{"formula": "B20 nickel monosilicide", "sg": "P213", "case": "substitutional bismuth impurity at the silicon site, 12.5% Bi substitution", "xc": "DFT (PBEsol)", "lattice parameter along the a axis [angstrom]": 4.622, "average distance from the impurity site to the 7 nearest atoms [angstrom]": 2.705, "ΔV/V (per-atom volumes) [%]": 10.26}
{"formula": "1T-RhTe2", "sg": "P-3m1", "case": "(10-10) surface, 10.2 Å film", "xc": "DFT (r2SCAN)", "surface energy σ [J/m2]": 0.70}
{"formula": "Ca3 O1 Si1", "sg": "Imma", "case": "neutral vacant calcium site (11-fold site), supercell of 30 atoms", "xc": "DFT (PBE)", "computed energy separation between the highest filled and lowest empty states [eV]": 0.000}
{"formula": "Au1 Ge2 Sb1 Te5(11-20) slab", "sg": "P3m1", "case": "thickness t = 4.2 Å", "xc": "DFT (LDA)", "valence band maximum below the vacuum level [eV]": 4.54}